First-principles data

* K3P (space group P63/mmc), neutral potassium vacancy (V_K) (11-fold site), cell size N_atoms = 24: LDA largest on-site spin moment 0.055 μ_B
* InSb (space group P4/nmm), sheet, 3 layers: PBE+D3(BJ) average nearest-neighbor distance 2.991 Å, z_max − z_min of the atomic positions 13.34 Å, mean interlayer spacing ⟨d⟩ 4.862 Å
* Be2CaGe2 (100) (space group P4/nmm), 6.1 Å thick: PBE workfunction 4.15 eV
* Th2Zn17-type Co17Th2, neutral cobalt vacancy (V_Co) (site 3 of 4), cell size N_atoms = 38: r2SCAN average outward breathing displacement of the defect's nearest neighbours -0.077 Å, maximum host-atom displacement 0.141 Å